{"formula": "C on O's site in a stack of amorphous Ta2O5 between TiN(001) electrodes with 5.2 more O per nm²", "case": "in the electrode's outer plane at interface 1, at a site bonded to 1 Ta + 1 Ti, 8.6×10¹³ per cm²", "xc": "PBEsol", "remark": "one site in one model; the defect moves or rebonds away from this site", "Bader effective charge of the C atom (negative = electrons gained) [e]": -0.80}
{"formula": "zinc-blende Ge0.5Si0.5", "sg": "F-43m", "case": "Hf atom occupying a Si lattice site (Hf_Si), ordered cell, neutral defect", "xc": "HSE06", "remark": "from a small supercell, whose images affect the defect strongly", "onsite force constant Φii of the hafnium atom along any direction [eV/Å²]": 13.1}
{"formula": "3C-SiC (F-43m) with As on 1.56% of the Si sites (7.6×10²⁰ cm⁻³)", "case": "periodic array of neutral dopants, at the undoped r2SCAN lattice, no spin-orbit coupling", "xc": "TASK on r²SCAN geometries", "remark": "the same calculation in HSE06 missed its lab check", "height of the Fermi level above the valence band top [eV]": 2.410, "electron Drude effective mass [m₀]": 0.323, "intraband plasma frequency [eV]": 1.80}
{"formula": "clean (110) surface of In0.5Ga0.5P", "case": "reaction AsH3(g) → AsH2* + H* (dissociative adsorption; AsH2 goes to the Ga atom and H to the P atom) at two bonded surface atoms (bare Ga and bare P), cell cross-section 1.36 nm² parallel to the surface", "xc": "HSE06-D3(BJ)//r²SCAN+rVV10", "remark": "r2SCAN+rVV10 missed its lab check on barriers; one random arrangement of the alloy", "surface reaction barrier from the adsorbed reactant, E_act [eV]": 1.08, "saddle-point energy relative to the separated reactants [eV]": 0.26, "reverse reaction barrier [eV]": 1.41}
{"formula": "the reaction RhCl(PF3)2* + AlCl3* → Rh(PF3)2* + AlCl4* on Al/Rh-terminated RhAl(110)", "xc": "harmonic transition-state theory on optB88-vdW//rev-vdW-DF2", "remark": "the same calculation in rev-vdW-DF2 missed its lab check on barriers; only an estimate, as no saddle converged; further bonds break past the saddle", "log10 of the forward reaction rate per site in s⁻¹ at unit coverages and 200 °C": 3.7, "log10 of the forward reaction rate per site in s⁻¹ at unit coverages and 300 °C": 5.2, "log10 of the forward reaction rate per site in s⁻¹ at unit coverages and 400 °C": 6.2, "log10 of the reverse reaction rate per site in s⁻¹ at unit coverages and 300 °C": 1.0}
{"formula": "the gas-phase reaction SrCp2 + H2O → SrCp(OH) + CpH", "xc": "transition-state theory on ωB97M-V//PBE0-D3(BJ)", "remark": "not checked against measurements; the saddle lies below the separated products; the barrier from the reactants' complex may be much higher", "base-10 logarithm of the per-molecule reaction rate in s⁻¹ at 200 °C and p(co-reactant) = 100 Pa": 0.2, "base-10 logarithm of the per-molecule reaction rate in s⁻¹ at 300 °C and p(co-reactant) = 100 Pa": 0.6, "base-10 logarithm of the per-molecule reaction rate in s⁻¹ at 400 °C and p(co-reactant) = 100 Pa": 1.0}
{"formula": "amorphous multicomponent oxide with In, Ga and Zn cations in a mole ratio of 1:3:6", "case": "Ga atom (bonded to 5 O; to 4 O without the defect; 2.67 Å from the defect) at interstitial H (charge -1; as a hydroxyl; nearest metals Zn at 2.4 Å, Zn at 2.4 Å, Zn at 2.6 Å, Ga at 2.7 Å and Ga at 2.8 Å)", "xc": "HSE06 on r²SCAN geometries", "remark": "such values missed their lab check; a learned potential made the glass; metals trap two of the electrons, and in HSE06 such forms are almost never as stable as charge +1; includes a lasting rearrangement of the glass", "⁷¹Ga C_Q [MHz]": -16.5}
{"formula": "Al(C2H5)2(MeCp) adsorbed on Al/Sc-terminated Al3Sc(111)", "xc": "optB88-vdW//rev-vdW-DF2", "remark": "the same calculation in rev-vdW-DF2 missed its lab check", "energy of adsorption (negative = exothermic) [eV]": -1.75, "ΔEf (vs. Al(s), CH4(g), H2(g)) [eV]": 7.21}
{"formula": "amorphous multicomponent oxide with In, Ga and Zn cations in a mole ratio of 3:1:2", "case": "In atom (bonded to 5 O; 2.65 Å from the defect) at interstitial H (charge +1; as a hydroxyl; nearest metals In at 2.6 Å, In at 2.7 Å, Ga at 2.9 Å, In at 3.0 Å and Ga at 3.1 Å)", "xc": "r2SCAN", "remark": "such values missed their lab check, which had only other elements; a learned potential made the glass", "C_Q (e²qQ/h) of ¹¹⁵In [MHz]": -321, "quadrupole asymmetry parameter η": 0.62}
{"formula": "adsorbate-free β-Si3N4(0001) surface", "case": "band of the symmetric Si-N stretch of N bonded to Hf and two Si (mixed with the skeletal bend at Si bonded to Cl, Hf and three N; one mode per cell) at the reacting site after the step HfCl4 → HfCl3* + Cl*, cell covering 1.5 square nanometres", "xc": "HSE06-D3(BJ)", "remark": "not checked against measurements; the product may have lower forms; less sure, as it couples to atoms that were held", "IR intensity per cell with the field normal to the surface [km/mol]": 130}
{"formula": "(111)-oriented silicon in which every top surface atom carries one H atom", "case": "etch step (*Si)3SiH + I(g) → (*Si)3Si• + HI(g) (I• taking H), computational cell spanning 1.15 nm² in the surface plane", "xc": "r²SCAN+rVV10", "remark": "its k-points omit Γ, so the gap may be too wide; the saddle may be that of another motion", "computed electronic gap of the thin slab model at the TS geometry, counting surface states [eV]": 1.12}
{"formula": "the reaction MoF6* + B* → MoF5* + BF* on Mo(110) precovered with 23.2 B per nm²", "case": "1.12 nm² cell", "xc": "optB88-vdW//rev-vdW-DF2", "remark": "the same calculation in rev-vdW-DF2 missed its lab check on clean surfaces' barriers; only an estimate, as no saddle converged; it binds differently on the clean surface; the top lies below the separated reactants or products", "ΔETS relative to the clean surface (gas-phase reference for both) [eV]": 0.46}
{"formula": "amorphous multicomponent oxide with In, Ga and Zn cations in a mole ratio of 1:1:2", "case": "Ga atom (neighbours O at 1.80, 1.81, 1.86 and 1.94 Å; nearest metal Zn at 3.16 Å; 2.41 Å from the defect) at interstitial H (charge +1; as a hydroxyl; nearest metals Ga at 2.4 Å, Zn at 2.5 Å, Zn at 2.6 Å, Zn at 2.8 Å and Ga at 2.9 Å)", "xc": "r²SCAN ΔSCF", "remark": "not checked against measurements; a learned potential made the glass; without the cell's charged background, about 0.2 eV higher per unit of positive charge", "Ga 2p XPS binding energy shift vs. the mean over Ga atoms in the defect-free film [eV]": 0.20}
{"formula": "HfF4 in amorphous form", "case": "reaction Hf* + 4 F* + HI(g) → Hf vacancy + HfF3I(g) + HF(g) at a top Hf atom (originally bonded to 6 F), simulation cell with a 1.39 nm² cross-section parallel to the surface", "xc": "rev-vdW-DF2//r²SCAN+rVV10", "remark": "r2SCAN+rVV10 missed its lab check on which materials etch; one site of one small amorphous model", "overall reaction energy, normalised to the number of atoms removed [eV]": 2.59}
{"formula": "bare Ru(0001)", "case": "reaction Ru(dmbd)(CO)3 → Ru(dmbd)(CO)2* + CO* (Ru(dmbd)(CO)3 = tricarbonyl(2,3-dimethylbutadiene)ruthenium) at a full inhibitor layer of ethanol (bound by EtOH → C2H5O* + ½ H2; 5.7 per nm²), less one molecule per cell,, 1.57 nm² cell", "xc": "rev-vdW-DF2//r²SCAN+rVV10", "remark": "not checked against measurements; the inhibitors move aside, over an unknown barrier", "reaction energy before product desorption, relative to the separated reactants [eV]": -1.55}
{"formula": "substitutional O at the Ta site 1.3 Å below the Al-terminated Al3Ta(110) surface", "case": "O moves off-site on relaxation", "xc": "rev-vdW-DF2", "remark": "this method missed its lab check on pure metals; metastable, as the impurity lies lower away from the site", "incorporation energy of O in place of Ta (vs. gaseous H2O less H2 for O, crystalline Ta for the removed atom) [eV]": 0.36, "segregation energy E_seg with respect to the same type of site at a depth of 4.0 Å (negative if this site is favoured) [eV]": -0.21}